DFT results

At the GGA-PBEsol level, Ti solute diffusion along the fcc-Al Σ7 (321)/[-111] symmetric tilt GB (remark: the same calculation in r2SCAN missed its lab check; metastable, as the host can rebuild around the defect) shows a segregation energy from the Al lattice interior, most stable bulk site as reference (negative = stable segregation) of 0.00 eV.